Formula	Space group	System	Method	Remark	Result
SiO2	P41212	α-cristobalite structure, in shear on (011) along [100], other stresses relaxed	r2SCAN meta-GGA	past the first instability in r2SCAN	ρv² of the slowest elastic wave under 49% shear strain -6.8 GPa
V_O with added H near the a-La2O3/a-SiO2 interface	-	d_int = 1.8 Å (in a-La2O3, from interface #1)	r2SCAN meta-GGA	one site in one model; the defect moves or rebonds away from this site; a lower structure may be missing; the passivant doesn't stay bonded at the defect; includes a wider rearrangement of the stack; an unsure charge correction; not checked against measurements	binding energy E_b referenced to an isolated H atom, positive for a bound state, for the Fermi level at the valence band maximum of amorphous La2O3 4.58 eV; energy required to remove the H atom to a free atom, with the Fermi level at midgap of amorphous La2O3 2.72 eV